DFT results

B2Al3In3Sb4As4 (space group C2, #5) was studied in PBEsol+D3(BJ) (remark: doubtful: it includes the strain energy of another functional's geometry), where its energy of mixing ΔE_mix (reference states: BAl3Sb2As2 and BIn3Sb2As2, both in space group Cmm2) equals 10.44 meV/atom.